Calculated properties

Q: What does DFT-r2SCAN give for tetragonal Ir5NbTi4 (P4/mmm) (remark: metallic, and in good metals electrons carry most of the heat)?
A: The ratio of bulk to shear moduli (K/G) is 2.61, the vl is 5.25 km s⁻¹, the transverse speed of sound is 2.64 km s⁻¹, the mean acoustic wave velocity is 2.96 km s⁻¹, the Debye temperature θD is 357 K and the κ_min is 0.96 W/(m·K).

Q: What does DFT-r2SCAN give for orthorhombic CuCsO2 (Cmcm)?
A: The ratio of bulk to shear moduli (K/G) is 2.71, the vl is 3.48 km s⁻¹, the transverse speed of sound is 1.73 km s⁻¹, the mean acoustic wave velocity is 1.94 km s⁻¹, the Debye temperature θD is 207 K and the κ_min is 0.49 W/(m·K).

Task: estimate the DFT-r2SCAN result for trigonal Ag2PtY3 (P-3m1) (remark: metallic, and in good metals electrons carry most of the heat).
Answer: ratio of bulk to shear moduli (K/G) 2.64, vl 3.99 km s⁻¹, transverse speed of sound 2.00 km s⁻¹, mean acoustic wave velocity 2.25 km s⁻¹, Debye temperature θD 236 K and κ_min 0.55 W/(m·K)

Q: What does DFT-r2SCAN give for hexagonal InPdHo (P-62m) (remark: metallic, and in good metals electrons carry most of the heat)?
A: The ratio of bulk to shear moduli (K/G) is 3.13, the vl is 3.74 km s⁻¹, the transverse speed of sound is 1.77 km s⁻¹, the mean acoustic wave velocity is 1.99 km s⁻¹, the Debye temperature θD is 214 K and the κ_min is 0.53 W/(m·K).

Task: estimate the DFT-r2SCAN result for hexagonal NiMg2As2 (P6_3/mmc) (remark: metallic, and in good metals electrons carry most of the heat).
Answer: ratio of bulk to shear moduli (K/G) 2.37, vl 5.14 km s⁻¹, transverse speed of sound 2.67 km s⁻¹, mean acoustic wave velocity 2.99 km s⁻¹, Debye temperature θD 346 K and κ_min 0.88 W/(m·K)

Q: What does DFT-r2SCAN give for EuCrO4 (I41/amd)?
A: The ratio of bulk to shear moduli (K/G) is 2.69, the vl is 5.12 km s⁻¹, the transverse speed of sound is 2.55 km s⁻¹, the mean acoustic wave velocity is 2.86 km s⁻¹, the Debye temperature θD is 352 K and the κ_min is 0.97 W/(m·K).

Task: estimate the DFT-r2SCAN result for rhombohedral Co3Hf2Sc2 (R-3m) (remark: metallic, and in good metals electrons carry most of the heat).
Answer: ratio of bulk to shear moduli (K/G) 1.81, vl 4.60 km s⁻¹, transverse speed of sound 2.59 km s⁻¹, mean acoustic wave velocity 2.88 km s⁻¹, Debye temperature θD 333 K and κ_min 0.82 W/(m·K)

Q: What does DFT-r2SCAN give for cubic Al4YSr (F-43m) (remark: metallic, and in good metals electrons carry most of the heat)?
A: The ratio of bulk to shear moduli (K/G) is 1.32, the vl is 6.08 km s⁻¹, the transverse speed of sound is 3.73 km s⁻¹, the mean acoustic wave velocity is 4.12 km s⁻¹, the Debye temperature θD is 440 K and the κ_min is 0.97 W/(m·K).

Q: What does DFT-r2SCAN give for cubic PtRuCr4 (F-43m) (remark: metallic, and in good metals electrons carry most of the heat)?
A: The ratio of bulk to shear moduli (K/G) is 2.07, the vl is 6.39 km s⁻¹, the transverse speed of sound is 3.46 km s⁻¹, the mean acoustic wave velocity is 3.86 km s⁻¹, the Debye temperature θD is 499 K and the κ_min is 1.4 W/(m·K).

Q: What does DFT-r2SCAN give for Ba5Pd2Sb (I4/mcm) (remark: metallic, and in good metals electrons carry most of the heat)?
A: The ratio of bulk to shear moduli (K/G) is 2.47, the vl is 2.62 km s⁻¹, the transverse speed of sound is 1.34 km s⁻¹, the mean acoustic wave velocity is 1.50 km s⁻¹, the Debye temperature θD is 134 K and the κ_min is 0.26 W/(m·K).

Task: estimate the DFT-r2SCAN result for rhombohedral ordered ZnSe0.75S0.25 (R3m).
Answer: ratio of bulk to shear moduli (K/G) 2.18, vl 4.67 km s⁻¹, transverse speed of sound 2.49 km s⁻¹, mean acoustic wave velocity 2.79 km s⁻¹, Debye temperature θD 296 K and κ_min 0.69 W/(m·K)

Q: What does DFT-r2SCAN give for tetragonal NaHF2 (I4/mcm)?
A: The ratio of bulk to shear moduli (K/G) is 1.77, the vl is 5.41 km s⁻¹, the transverse speed of sound is 3.07 km s⁻¹, the mean acoustic wave velocity is 3.41 km s⁻¹, the Debye temperature θD is 479 K and the κ_min is 1.4 W/(m·K).